{"formula": "the reaction Hf(HI)(NH)* → Hf(NH)* + HI* on Hf/N-terminated HfN(100)", "xc": "rev-vdW-DF2", "remark": "the program warned about an electronic state; freeing the products takes more than this barrier; a reactant or product has no intact minimum; further bonds break past the saddle", "hafnium-iodine distance in the activated complex (bond being broken) [angstrom]": 3.48, "TS imaginary mode frequency with a frozen slab (absolute value) [1/cm]": 37, "net Bader charge of the adsorbate at the transition state [e]": -0.47, "E_ZPE(TS) − E_ZPE(IS) [eV]": 0.01}